r2SCAN+rVV10 run on clean InN(10-10), reaction N2H4(g) → NH2* + NH2* (dissociative adsorption; NH2 goes to the N atom and NH2 to the In atom) at two bonded surface atoms (bare In and bare N), 1.61 nm² cell finished: length of the new N-N bond in the product = 1.49 Å, length of the new N-In bond in the product = 2.22 Å